First-principles data

Zr3PdZn2 [P4mm, #99] by vdW-DF2 => density of states N(E) averaged over approximately E_F ± 0.2 eV 0.790 states/eV per atom